formula	symmetry	system	theory	remark	result
C8 Cr3 Hf2 Ta3	P2/m, no. 10	-	DFT (PBEsol)	-	wavenumber of the lowest-lying optical phonon at the Brillouin zone centre (negative if imaginary) 61.10 cm⁻¹
C2 Pb1 Ta4 Zn1	P-6m2, no. 187	-	DFT-LDA	doubtful: it includes the strain energy of another functional's geometry	E_form -0.32 eV atom⁻¹
Bi1 Sb1 Sc8 Te6	Fmm2, no. 42	+1% [010] uniaxial strain	SevenNet-0 (machine-learned potential)	-	average volume per atom 26.0 A^3/atom
Al1 In7 Sb8	Pmm2, no. 25	-	DFT-LDA	doubtful	density of states within about 0.4 eV of the Fermi energy 0.451 states/eV per atom